Computed values

crystal  symmetry  system  theory  remark  result
gaseous ethylamine (EtNH2)  -  C atom (bonded to 2 H, N and C), isolated molecule  r²SCAN on r²SCAN+rVV10 geometries  -  Q_Bader of C (ground state) 0.39 e; Bader charge of C with the core hole (hole charge included) -0.73 e
bare NiAl(110)  -  C atom (bonded to 3 H and C; one of 4 alike) of intact adsorbed Si(OEt)4, coverage 1.08 per nm²  r²SCAN on r²SCAN+rVV10 geometries  partly dissociated, with a bond stretched by over 18%; the hole is probably overscreened in this small cell  Bader charge of C with the core hole (hole charge included) -1.12 e; Bader electrons gained by the adsorbate upon core-hole creation (overestimates the charge transfer) 0.46
4H-SiC  P63mc, no. 186  interstitial oxygen paired with a substitutional aluminum impurity at the silicon site, 4H, q = -1, Si site (4 × C at 1.88–1.89 Å)  DFT (r2SCAN)  -  Bader charge on a single C atom at 1.9 Å from the defect centre -2.77 e; avg. Bader charge (2 C sites, 2.1 Å from defect center) -2.76 e; Bader charge on a single Si atom at 2.2 Å from the defect centre 2.85 e; Bader charge on a single C atom at 2.2 Å from the defect centre -1.50 e; avg. Bader charge (2 Si sites, 2.5 Å from defect center) 2.76 e; avg. Bader charge (2 Si sites, 3.1 Å from defect center) 2.77 e
α-cristobalite-type SiO2(101) with a surface NH2 concentration of 4.9 × 10¹⁸ m⁻²  -  C atom (in C9H24HfN3; bonded to 2 H, N and C; one of 3 alike) of the adsorbed product of the step N-H* + Hf(NEtMe)4 → N-Hf(NEtMe)3* + HNEtMe, surface coverage 0.61 nm⁻²  r²SCAN on r²SCAN+rVV10 geometries  one of several forms of this termination; the surface is metastable, as it has a lower form; the product may have lower forms  Q_Bader of C (ground state) 0.36 e; Bader charge of C with the core hole (hole charge included) -0.74 e; Bader electrons gained by the adsorbate upon core-hole creation (overestimates the charge transfer) 0.09; full span of initial-state C 1s XPS shifts within the set of like atoms (highest − lowest) 0.19 eV
Ir(111)-(2×2) with 0.25 ML of O in fcc sites  -  C atom (bonded to 3 H and N; C-N 1.46 Å; one of 2 alike) of intact adsorbed SiMe2(NMe2)2, surface coverage 0.98 nm⁻²  r²SCAN on r²SCAN+rVV10 geometries  -  Q_Bader of C (ground state) 0.30 e; Bader charge of C with the core hole (hole charge included) -0.74 e; Bader electrons gained by the adsorbate upon core-hole creation (overestimates the charge transfer) 0.46
pristine Mo(110)  -  C atom (bonded to O and Mo, and to 3 Mo of the surface; C-O 1.25 Å, C-Mo 2.26 Å, C-surface Mo 2.07 to 2.62 Å) of intact adsorbed Mo(CO)6, surface coverage 0.89 nm⁻²  r²SCAN on r²SCAN+rVV10 geometries  partly dissociated, with a bond stretched by over 18%  Q_Bader of C (ground state) 0.20 e; Bader charge of C with the core hole (hole charge included) -0.43 e; Bader electrons gained by the adsorbate upon core-hole creation (overestimates the charge transfer) 1.06
clean α-Al2O3(0001) slab  -  C atom (in C2H5Zn; bonded to 2 H, C and Zn) of reacted ZnEt2 (split into C2H5Zn (on O) and C2H5 (on Al)), surface coverage 0.73 nm⁻²  r²SCAN on r²SCAN+rVV10 geometries  other products may be lower  Q_Bader of C (ground state) -0.20 e; Bader charge of C with the core hole (hole charge included) -1.10 e; Bader electrons gained by the adsorbate upon core-hole creation (overestimates the charge transfer) 0.17
hydroxylated monoclinic HfO2(-111) surface (2.3 terminal OH/nm², 2.3 bridging OH/nm²)  -  C atom (in C5H7O2; bonded to H and 2 C) of reacted acetylacetone (enol) (split into C5H7O2 (on Hf) and H (on O)), surface coverage 0.76 nm⁻²  r²SCAN on r²SCAN+rVV10 geometries  other products may be lower  Q_Bader of C (ground state) 0.05 e; Bader charge of C with the core hole (hole charge included) -1.22 e; Bader electrons gained by the adsorbate upon core-hole creation (overestimates the charge transfer) 0.15